Computed values

GaAlGe2Se2 (R3m) | r2SCAN+rVV10 | bulk modulus: 38 GPa